formula, system, theory, remark, transition-state energy (relative to the separated reactants) [eV], activation barrier (from the adsorbed state) [eV], "shift of the transition-state energy by the inhibitor (inhibited less uninhibited surface, each at its best site) [eV]"
bare a-HfO2, "reaction Hf(NMe2)4 → Hf(NMe2)3* + NMe2* (Hf(NMe2)4 = tetrakis(dimethylamido)hafnium) at a full inhibitor layer of butanethiol (bound by BuSH → C4H9S* + H*; 0.8 per nm²), 1.19 nm² cell", HSE06-D3(BJ)//r2SCAN+rVV10, not checked against measurements; an unconfirmed saddle; one patch of a glass that a learned potential made, -2.06, 1.27, 1.59